Computed values

When TlCaB5O10 (space group P2_1/c, No. 14) is calculated with DFT-r2SCAN, the density ρ is 4.69 g cm⁻³, the formation energy with respect to competing phases is 12 meV per atom and the cohesive energy per atom is 6.20 eV per atom.
We ran DFT-r2SCAN on AlZrTe2 (space group P-3m1, No. 164) and found that its density ρ is 5.73 g cm⁻³, its formation energy with respect to competing phases is 362 meV per atom, its cohesive energy per atom is 3.94 eV per atom and its DOS at EF is 0.42 per eV per atom.